Computed values

Within r2SCAN, neutral antisite C on the N sublattice (next to 6 Ti) in HfTi3C2N2 [#123] (32-atom supercell, referenced to the pure elements) is found to have a defect formation enthalpy ΔHf of 1.6 eV.
Within MACE-MPA-0 (machine-learned potential), a neutral S vacancy (site 4 of 5) in Ti2Mo2S5Se3 [P3m1] (36-atom cell, from the pure elements) (remark: doubtful: it includes the strain energy of another functional's geometry) is found to have a defect formation enthalpy ΔHf of 2.5 eV.
Within r2SCAN, a neutral Hf monovacancy (site 5 of 5) in Hf5ZrC3N3 [#156] (36-atom supercell, referenced to the pure elements) is found to have a defect formation enthalpy ΔHf of 2.8 eV.
Within r²SCAN+SOC, a neutral Zn monovacancy (site 3 of 3) in La2Zn4Ga3Sn [#115] (30-atom supercell, referenced to the pure elements) (remark: doubtful: it includes the strain energy of another functional's geometry) is found to have a defect formation enthalpy ΔHf of 0.5 eV.
Neutral antisite Si on the vanadium sublattice (site 1 of 5) in V12NiSi3 [#47] (32-atom supercell, referenced to the pure elements) was studied in HSE06 (remark: doubtful: it includes the strain energy of another functional's geometry), where its defect formation enthalpy ΔHf equals -0.9 eV.
A neutral Pd monovacancy in PdCuAl2 [#123] (32-atom supercell, referenced to the pure elements) was studied in PBEsol, where its defect formation enthalpy ΔHf equals 1.9 eV.
Within r2SCAN, a neutral Zn monovacancy in ZrCu4Zn [#216] (24-atom supercell, referenced to the pure elements) is found to have a defect formation enthalpy ΔHf of 2.0 eV.
A neutral N vacancy (4-fold site) in ZrGeSiN4 [I212121] (28-atom cell, from the pure elements) was studied in PET-OMat-S (machine-learned potential), where its defect formation enthalpy ΔHf equals 2.3 eV.
A neutral Zn-on-Ir antisite in Ir2AuZn3 [Cmmm] (24-atom cell, from the pure elements) was studied in PBEsol, where its defect formation enthalpy ΔHf equals 0.4 eV.
A neutral C interstitial in PdTe2 [Pnma] (24-atom cell, Te-rich) was studied in MACE-MPA-0 (machine-learned potential), where its defect formation enthalpy ΔHf equals 3.1 eV.
Within PBEsol, a neutral Sr-on-Ba antisite in Li2BaSrSb2 [P-3m1] (24-atom cell, from the pure elements) is found to have a defect formation enthalpy ΔHf of 0.1 eV.
A neutral Se monovacancy (site 3 of 3) in Pb8S5Se3 [#6] (32-atom supercell, referenced to the pure elements) was studied in PBEsol, where its defect formation enthalpy ΔHf equals 2.1 eV.
Within PET-MAD-S 1.6 (machine-learned potential), a neutral Au monovacancy (10-fold site) in Au2Al [#36] (supercell of 36 atoms, under aluminum-rich conditions) is found to have a defect formation enthalpy ΔHf of 0.2 eV.
Within LDA, a neutral Zr-on-Pb antisite in Zr5Pb3Se [P63/mcm] (36-atom cell, from the pure elements) (remark: doubtful: it includes the strain energy of another functional's geometry) is found to have a defect formation enthalpy ΔHf of 1.8 eV.
Neutral Cu in an interstitial position in TaSn3S8 [#10] (24-atom supercell, referenced to the pure elements) was studied in HSE06+D3(BJ) (remark: doubtful: it includes the strain energy of another functional's geometry), where its defect formation enthalpy ΔHf equals -0.3 eV.
Within PBEsol, neutral antisite Rh on the Ir sublattice (site 2 of 3) in Ir5RhAl6 [#65] (36-atom supercell, referenced to the pure elements) is found to have a defect formation enthalpy ΔHf of -0.3 eV.
Neutral antisite Sb on the In sublattice in InAlPSb [#156] (36-atom supercell, referenced to the pure elements) was studied in r2SCAN, where its defect formation enthalpy ΔHf equals 1.5 eV.
Neutral antisite Ga on the Al sublattice (site 2 of 4) in Ga3Al5As8 [#25] (64-atom supercell, referenced to the pure elements) was studied in PBEsol, where its defect formation enthalpy ΔHf equals 0.3 eV.
A neutral Sr monovacancy in SrI4 [#2] (supercell of 30 atoms, under strontium-rich conditions) was studied in r2SCAN (remark: doubtful: it includes the strain energy of another functional's geometry), where its defect formation enthalpy ΔHf equals 7.2 eV.
A neutral Si monovacancy in Cu3Si2 [#166] (supercell of 35 atoms, under silicon-rich conditions) was studied in PET-MAD-S 1.6 (machine-learned potential), where its defect formation enthalpy ΔHf equals -0.3 eV.
Within PET-MAD-S 1.6 (machine-learned potential), a neutral Mg monovacancy (next to 4 Ag and 4 Mg) in Mg2LaAg [#216] (64-atom supercell, referenced to the pure elements) is found to have a defect formation enthalpy ΔHf of 0.8 eV.
Within LDA, a neutral Ge monovacancy in Hg2SnGeAs4 [#82] (32-atom supercell, referenced to the pure elements) (remark: doubtful: it includes the strain energy of another functional's geometry) is found to have a defect formation enthalpy ΔHf of 2.2 eV.
Within r2SCAN, neutral antisite Sr on the Ba sublattice (14-fold site) in Ba2Sr2Cu [#123] (30-atom supercell, referenced to the pure elements) is found to have a defect formation enthalpy ΔHf of 0.0 eV.
Within HSE06, a neutral P vacancy (site 1 of 8) in Ga7AlP8 [Cm] (32-atom cell, from the pure elements) (remark: doubtful: it includes the strain energy of another functional's geometry) is found to have a defect formation enthalpy ΔHf of 3.0 eV.
A neutral Ga monovacancy in Co2Ga2Sn [#164] (30-atom supercell, referenced to the pure elements) was studied in OFR2 (remark: doubtful: it includes the strain energy of another functional's geometry), where its defect formation enthalpy ΔHf equals 2.2 eV.
Within SCAN+rVV10, a neutral P-on-In antisite (next to 4 As) in In2Al5P2As5 [Cm] (42-atom cell, from the pure elements) (remark: doubtful: it includes the strain energy of another functional's geometry) is found to have a defect formation enthalpy ΔHf of 2.2 eV.
A neutral H interstitial in Nb3WO6 [P1] (30-atom cell, from the pure elements) was studied in PBEsol (remark: doubtful: it relaxed to a cell whose proportions differ from the given one's by over 8%), where its defect formation enthalpy ΔHf equals 0.6 eV.
A neutral Ag monovacancy (5-fold site) in SrAg4 [#139] (supercell of 25 atoms, under silver-rich conditions) was studied in PET-OMAD-S (machine-learned potential), where its defect formation enthalpy ΔHf equals 0.6 eV.
Neutral antisite La on the Au sublattice in CaLaAuCu [#216] (32-atom supercell, referenced to the pure elements) was studied in PET-OMAD-S (machine-learned potential), where its defect formation enthalpy ΔHf equals 1.9 eV.
Within SevenNet-l3i5 (machine-learned potential), a neutral Mo vacancy (site 3 of 3) in Nb6Mo5Mn [Immm] (24-atom cell, from the pure elements) is found to have a defect formation enthalpy ΔHf of 2.5 eV.
Within PBEsol, a neutral Al monovacancy (site 1 of 4) in Rh2Ni5Al7 [#10] (28-atom supercell, referenced to the pure elements) is found to have a defect formation enthalpy ΔHf of 2.8 eV.
Within r2SCAN, neutral antisite Nb on the Mo sublattice in Nb3WMo2 [#65] (24-atom supercell, referenced to the pure elements) is found to have a defect formation enthalpy ΔHf of 0.3 eV.